Simulation summary

* monoclinic ordered PbS0.5Te0.5 (P2/m, No. 10): HSE06 hybrid DFT density 7.707 g/cm³, mean distance to the nearest neighbour 3.138 Å
* pyrite-type SiO2: PET-OMat-S (machine-learned potential) shear modulus (Hill average) 208.8 GPa, Young's modulus (Hill average) 511.4 GPa, elastic constant C11 611.9 GPa, elastic constant C12 157.7 GPa, elastic constant C44 197.5 GPa, Poisson's ratio (Hill average) 0.224 [experiment: SiO2 (amorphous, fused quartz): shear modulus 31 GPa (293 K), Young's modulus 72.4 GPa; SiO2 (amorphous, vitreous): Poisson's ratio 0.17 (298 K)]
* triclinic Al5GaSb5As (P1, No. 1): r2SCAN meta-GGA volume 28.2 Å³/atom
* Ta2SnS6 (C2/m): rVV10 volume 23.6 Å³/atom
* orthorhombic BaSrCa2Zn2N4 (Amm2, No. 38): GGA-PBEsol hole mass (harmonic mean over directions) 0.678 m_e
* KSnAs (P63mc), +2% biaxial strain in the (10-10) plane, other dimensions held: SCAN electron effective mass 0.11 m_e
* cubic magnesium cadmium germanide MgCdGe (F-43m, No. 216), [111] axis strained uniaxially by +0.75%: PET-OMAD-S (machine-learned potential) volume 21.7 Å³/atom
* orthorhombic intermetallic Ni3AgCuIn3 (Pmm2, No. 25): DFT-LDA density of states within about 0.2 eV of the Fermi level 0.572 states/eV per atom
* tetragonal silver copper thallium telluride Ag3CuTl4Te8 (P-4, No. 81): GGA-PBEsol volume 33.2 Å³/atom
* Sn3HgS4 (P-43m): PET-OMAD-S (machine-learned potential) volume 31.0 Å³/atom
* Pd3S (Cmcm), +2% biaxial strain in the (010) plane, other dimensions held: MACE-MPA-0 (machine-learned potential) energy relative to the unstrained cell 8.115 meV/atom, mean in-plane stress, positive in tension 3.775 GPa
* orthorhombic gallium aluminum arsenide Ga2AlAs3 (Cmc2_1, No. 36), [100] axis strained uniaxially by -1.5%: GFN1-xTB (tight binding) volume 23.0 Å³/atom
* cinnabar-type HgO, [11-20] axis strained uniaxially by +2%: DFT-LDA electron effective mass 1.94 m_e
* tetragonal calcium chromium cobalt carbide CaCrCoC2 (I-4m2, No. 119): DFT-LDA magnetic moment 0.00 μB/atom
* cubic intermetallic PuRu (Pm-3m, No. 221), [110] axis strained uniaxially by +1.6%: r2SCAN meta-GGA (remark: doubtful) lowest optical phonon at the zone centre (negative if imaginary) 126.0 cm⁻¹
* trigonal Al3PAs2 (P-3m1, No. 164): PBEsol+D3 formation energy -0.29 eV/atom
* tetragonal SrSnO3 (I4/mcm): r²SCAN+D3(BJ) median energy of the optical transitions 9.619 eV
* tetragonal Hf2CN (P4/mmm, No. 123): GGA-PBEsol density of states within about 0.4 eV of the Fermi level 0.207 states/eV per atom, energy relative to the Pmm2 order -1.468 meV/atom
* rhombohedral In2B3P2Sb3 (R3m, No. 160): PET-MAD-S 1.6 (machine-learned potential) (remark: without LO-TO splitting) highest zone-center phonon 719 cm-1
* tetragonal intermetallic MoCoPt2 (P4/mmm, No. 123): EAM (force field) volume 14.2 Å³/atom
* tetragonal intermetallic Ti4AuIn3 (P4/mmm, No. 123): HSE06 hybrid DFT density of states within about 0.2 eV of the Fermi level 0.603 states/eV per atom
* rhombohedral titanium scandium nitride Ti2ScN (R-3m, No. 166), cell parameters taken from Ti2GaN: r2SCAN meta-GGA elastic constant C13 116.8 GPa, elastic constant C33 316.0 GPa, elastic constant C44 40.32 GPa, Poisson's ratio (Hill average) 0.336, longitudinal speed of sound in a polycrystal 7.552 km/s, transverse speed of sound in a polycrystal 3.754 km/s
* monoclinic intermetallic FeCo2Pt5 (Cm, No. 8): PBEsol+DMFT largest lasting moment of a d shell in the paramagnet 2.813 μB, largest instantaneous moment of a d shell 2.979 μB
* hexagonal intermetallic La5Sn3 (P6_3/mcm, No. 193): SevenNet-0 (machine-learned potential) formation energy -0.72 eV/atom
* Ag2ZnAsSeS3 (Cm), Cm order with 50% unlike pairs: r2SCAN meta-GGA density 4.825 g/cm³, mean distance to the nearest neighbour 2.334 Å, lattice constant a 11.67 Å, lattice constant b 7.829 Å, lattice constant c 8.028 Å, β of the conventional cell 94.46 °
* monoclinic Hg3PI3 (Pm, No. 6), cell parameters taken from Hg3AsI3: GGA-PBEsol bulk modulus 13 GPa
* trigonal magnesium mercury cadmium selenide MgHgCdSe3 (P3m1, No. 156): DFT-LDA (remark: doubtful: the gap is so narrow that the bands may be crossed or inverted) calculated band gap 0.14 eV
* monoclinic BiAs7S12 (Pm, No. 6), +0.8% isotropic strain within the (010) plane: PET-OMAD-S+D3(BJ) (machine-learned potential) volume 19.9 Å³/atom
* monoclinic lanthanum scandium antimonide La5ScSb6 (C2/m, No. 12): TM (remark: doubtful: it includes the strain energy of another functional's geometry) formation energy -1.21 eV/atom
* tetragonal intermetallic Ti5Fe4Au (P4/mmm, No. 123): HSE06 hybrid DFT formation energy -0.03 eV/atom
* tetragonal intermetallic FePt4Pd4 (I4/mmm, No. 139): SOGGA (remark: doubtful: it includes the strain energy of another functional's geometry) formation energy -0.10 eV/atom
* monoclinic intermetallic Y4CoCuPd (P2/m, No. 10): r2SCAN meta-GGA density of states within about 0.4 eV of the Fermi level 0.715 states/eV per atom, shear modulus (Hill average) 27.46 GPa, Young's modulus (Hill average) 72.74 GPa, Poisson's ratio (Hill average) 0.325, longitudinal speed of sound in a polycrystal 4.152 km/s, transverse speed of sound in a polycrystal 2.116 km/s